* HfO2 [Pca21], Mg on Hf's site next to a vacancy of O, charge +1, spin 1/2, on the O site with 3 Hf at a mean 2.10 Å, about C1 symmetry, nucleus: O with 1 Mg at 2.06 Å and 3 Hf at 2.10 to 2.21 Å, 2.86 Å from the atom with the most spin: PBEsol on HSE06 geometries (remark: this charge is never the stable one; the electron may be partly the host's own; the sign means little, as η is near 1) ¹⁷O CQ 1.20 MHz
* alpha-quartz SiO2 [P3221], Ga on Si's site next to interstitial Na, charge +1, spin 1/2, about C1 symmetry, nucleus: O with 1 Si at 1.70 Å and 1 Ga at 1.97 Å, with the most spin: r²SCAN on HSE06 geometries (remark: HSE06, which gave the structure, may spread the hole too far) ¹⁷O CQ -10.5 MHz, spin-up minus spin-down electron count in the atom's Voronoi cell 0.702 electrons
* MgO [Fm-3m], pair made of lithium at the magnesium position and nitrogen at the oxygen position (LiMg–NO), charge 0, spin 1, about C2v symmetry, nucleus: O with 6 Mg at 2.09 to 2.13 Å, 2.96 Å from the atom with the most spin, mean of 4 alike: r²SCAN on HSE06 geometries (remark: the sign means little, as η is near 1) ¹⁷O CQ -0.56 MHz
* m-ZrO2, pair made of strontium at the zirconium position and tantalum at the zirconium position (SrZr–TaZr), charge -2, spin 1/2, about C1 symmetry, nucleus: O with 1 Zr at 1.99 Å, 1 Ta at 2.00 Å and 1 Sr at 2.44 Å, 2.0 Å from the atom with the most spin: HSE (remark: the sign means little, as η is near 1) ¹⁷O CQ -1.90 MHz, asymmetry of the EFG tensor 0.93
* HfZrO4 [Pc], Sc on Hf's site next to Ta on Hf's site, polar orthorhombic phase, Hf and Zr in alternate (001) planes, charge +1, spin 1/2, about C1 symmetry, nucleus: O with 2 Zr at 2.04 to 2.15 Å and 1 Hf at 2.15 Å, 2.76 Å from the atom with the most spin: r²SCAN on HSE06 geometries ¹⁷O CQ 2.02 MHz, spin-up minus spin-down electron count in the atom's Voronoi cell 0.027 electrons
* α-Al2O3 [R-3c], pair made of hafnium at the aluminum position and interstitial hydrogen (Hf_{Al}–H_{i}), charge -1, spin 1/2, about C1 symmetry, nucleus: O with 3 Al at 1.83 to 1.88 Å and 1 Hf at 2.07 Å, 2.07 Å from the atom with the most spin: r²SCAN on HSE06 geometries ¹⁷O CQ 2.40 MHz, spin-up minus spin-down electron count in the atom's Voronoi cell 0.062 electrons